Simulation summary

r²SCAN+rVV10 gives C12H12AgK5N2O22S4 in #2 an elastic constant (C11) of 41.5 GPa, an elastic constant (C12) of 18.2 GPa, an elastic constant (C13) of 15.4 GPa, an elastic constant (C22) of 54.8 GPa, an elastic constant (C23) of 28.4 GPa and an elastic constant (C33) of 61.3 GPa. r²SCAN+rVV10 gives Tl5Te2Br in I4/mcm an elastic constant (C11) of 46.1 GPa, an elastic constant (C12) of 18.4 GPa, an elastic constant (C13) of 14.5 GPa, an elastic constant (C33) of 42.6 GPa, an elastic constant (C44) of 11.6 GPa and an elastic constant (C66) of 13.1 GPa.